According to DFT-r2SCAN, Br in an interstitial position in TiSi (space group No. 62) (energetically most favorable site, Br dislodges Si and takes its place, 5 Ti and 2 Si around Br, host Si moved off regular sites) has a shortest Br-Ti distance of 2.32 Å, a shortest Br-Si distance of 2.86 Å and a distance of Br from the nearest ideal Si site (a vacated one) of 0.55 Å. At the DFT-r2SCAN level, one Br atom captured by the Al monovacancy in TiAl (space group No. 123) (Br coordination: 8 Ti + 4 Al) (remark: run without spin, though r2SCAN would give the crystal moments) shows a shortest Br-Ti distance of 2.72 Å, a shortest Br-Al distance of 2.97 Å and a distance of Br from the nearest ideal Al site (a vacated one) of 0.25 Å.